Calculated properties

VNiSi (space group F4̄3m) | MACE-MPA-0 (machine-learned potential) | formation energy -0.3 eV atom⁻¹
Mg₂Sb (space group Fm3̄m), in the Mg₂Pb lattice | SevenNet-0 (machine-learned potential) | speed of sound (longitudinal, polycrystalline) 3.717 km/s | polycrystalline shear wave velocity 1.713 km/s | Debye characteristic temperature from elastic data 189.9 K
TiTaSi₂ (space group Pmm2) | PET-OMAD-S (machine-learned potential) (remark: doubtful: it relaxed to a cell whose proportions differ from the given one's by over 8%) | K_0 160 GPa
HfZr2SnO8 (space group I-42m) | AM05 | computed bandgap energy 3.7 eV